1. monoclinic HfO$_{2}$, Ba$_{Hf}$–F$_{i}$ center, charge 0, spin 1/2, about C1 symmetry, nucleus: Ba with 1 F at 2.40 Å and 7 O at 2.41 to 2.70 Å, part of the defect, 2.43 Å from the atom with the most spin: HSE06 (remark: a lower, rearranged state exists; the isotropic part lacks core polarization) principal ¹³⁷Ba hyperfine value (smallest in size) 40.8 MHz, principal ¹³⁷Ba hyperfine value (middle in size) 41.4 MHz, principal ¹³⁷Ba hyperfine value (largest in size) 200 MHz